{"compound": "RhCl adsorbed on Rh(211) precovered with 3.7 P per nm²", "system": "1.07 nm² cell", "method": "r2SCAN+rVV10//rev-vdW-DF2", "remark": "the same calculation in rev-vdW-DF2 missed its lab check on clean surfaces; the slab's lower magnetic state isn't used", "formation energy (against Rh(s), HCl(g) and H2(g)) [eV]": -0.92, "change in adsorption energy from the clean surface (positive if weaker) [eV]": 0.46}
{"compound": "the reaction SiCl4* → SiCl3* + Cl* on Si-terminated Mo3Si(110) precovered with 16.3 O per nm²", "system": "1.35 nm² cell", "method": "RPBE//rev-vdW-DF2", "remark": "the surface itself rearranges; the layer rearranges into a lower form than its reference; the barrier may be too high, as the path starts above the reactants' lowest state; counts from the reactant's rearranged layer; the top may be too high, as its layer is in a higher form than the reactant's; the search may have missed a lower arrangement of the layer; may include a further rebuilding of the surface; the barrier may be too low, as DFT didn't follow the whole path; a lower path may have been missed; the reactant is unbound in this method, so this means little", "activation barrier from the adsorbed reactant [eV]": 1.84}
{"compound": "a single Co adatom on Ta(110) with Ti in a quarter of its top layer", "method": "transition-state theory on RPBE with PBEsol's prefactor", "remark": "not checked against measurements; functionals disagree on its spin; the added element's arrangement is assumed; the prefactor is assumed, and may be tenfold off", "rate per path of exchange with a surface atom (25 °C) [s⁻¹]": 2.7e-10, "rate per path of exchange with a surface atom (100 °C) [s⁻¹]": 6.6e-06, "rate per path of exchange with a surface atom (250 °C) [s⁻¹]": 0.66, "rate per path of exchange with a surface atom (400 °C) [s⁻¹]": 390}
{"compound": "monoclinic zirconium oxide", "space_group": "P2_1/c", "system": "substitutional Ir impurity at the Zr site (Ir_Zr), net magnetization 0 μB (q = -1), 1 μB (q = -2)", "method": "HISS", "remark": "a lower electronic state was found; one charge is never the lowest (negative U); the host also self-traps holes; such values missed their lab check", "vertical emission energy if radiative (hole capture at charge -2) [eV]": 2.04}
{"compound": "added Co atom in a-Si4O5N2", "system": "defect charge +1, ensemble average over cells", "method": "HSE06 on r2SCAN geometries", "remark": "not checked against measurements; a learned potential made the glass", "barrier to migrate 10 Å from its lowest site [eV]": 1.61}
{"compound": "(001)-oriented Si with an otherwise H-saturated 2×1 surface reconstruction", "system": "reaction Ge2H5* + H* → GeH2* + GeH4(g) (elimination from an adsorbed fragment; the group's GeH3 leaves with the other site's H, and its Ge atom bonds to that site) at the two atoms of one dimer (Si-Ge2H5 and Si-H), A_cell = 2.36 nm²", "method": "HSE06-D3(BJ)//r2SCAN+rVV10 with a CCSD(T) cluster correction", "remark": "not checked against measurements; other bonds change too", "reaction energy (to the separated products) [eV]": 1.74, "reaction energy (to the adsorbed products, before desorption) [eV]": 1.44, "desorption energy of the gaseous product [eV]": 0.30}
{"compound": "one HF molecule on free-standing monolayer h-BN with a four-atom hole (one N and its three neighbours) whose 6 rim atoms each carry one H", "system": "at the transition state for passing through", "method": "r2SCAN+rVV10", "harmonic wavenumber of the guest with the sheet held still (highest mode) [cm-1]": 2553, "harmonic wavenumber of the guest with the sheet held still (2nd highest mode) [cm-1]": 1147, "harmonic wavenumber of the guest with the sheet held still (3rd highest mode) [cm-1]": 996, "harmonic wavenumber of the guest with the sheet held still (4th highest mode) [cm-1]": 318, "harmonic wavenumber of the guest with the sheet held still (5th highest mode) [cm-1]": 216}
{"compound": "Si:V (Fd-3m, 3.12 at.% substitutional, N_V = 1.5×10²¹ cm⁻³)", "system": "periodic neutral impurities, r2SCAN lattice of the undoped host, spin-orbit coupling neglected", "method": "HSE06 on r2SCAN geometries", "remark": "not checked against measurements", "calculated band gap of the undoped host [eV]": 1.142}
{"compound": "CH3CH2CH2N(CH3)CH3 on Al-terminated Ni2Al3(10-11)", "method": "detailed balance with unit sticking on rev-vdW-DF2", "remark": "this method missed its lab check on binding energies", "log10 of the desorption rate constant in s⁻¹ (200 °C)": 6.5, "log10 of the desorption rate constant in s⁻¹ (300 °C)": 8.3, "log10 of the desorption rate constant in s⁻¹ (400 °C)": 9.6}
{"compound": "bare Mo(110)", "system": "band of the antisymmetric Mo-C stretch of C bonded to three Mo and O (mixed with the skeletal bend at C bonded to three Mo and O; one mode per cell) at the reacting site after the step Ru(dmbd)(CO)3 → Ru(dmbd)(CO)2* + CO* (dmbd = 2,3-dimethylbutadiene), 1.1 nm² cell", "method": "DFT-PBEsol", "remark": "such values missed their lab check in r2SCAN+rVV10; the product may have lower forms", "harmonic wavenumber [cm-1]": 300}
{"compound": "dissociation of adsorbed MoO2Br2 into MoOBr2* and O* on Si-terminated MoSi2(112) (tetragonal phase) bearing 6.5 CH3 per nm²", "system": "slab cell with a surface area of 1.24 nm²", "method": "harmonic transition-state theory on r2SCAN+rVV10//rev-vdW-DF2", "remark": "the same calculation in rev-vdW-DF2 missed its lab check on clean surfaces' barriers; the layer has a lower arrangement that the search missed; the saddle has no imaginary mode on a rigid slab; the surface itself rearranges; the layer rearranges into a higher form than its reference, and a lower one may exist; may include a further rebuilding of the surface; may be too fast, as any rise to the separated fragments isn't counted", "log10 of the reaction probability per collision from the gas (300 °C, if the layer doesn't block it)": 0.0}
{"compound": "beta-silicon nitride", "space_group": "P6_3/m", "system": "substitutional P impurity at the Si site adjacent to an interstitial O atom (P_Si–O_i), net spin moment: 1 μB for charge -2, 0 μB for charge -3, metastable defect configuration for charge -2", "method": "DFT (r2SCAN)", "remark": "it has rearranged away from the named sites; one charge is never the lowest (negative U); this method missed its lab check", "transition level above valence band (-2/-3) [eV]": 2.59, "transition level below conduction band (-2/-3) [eV]": 2.40}